Calculated properties

1. ordered TiS$_{0.5}$Te$_{1.5}$ [#156]: rev-vdW-DF2 E$_{form}$ -0.8 eV/atom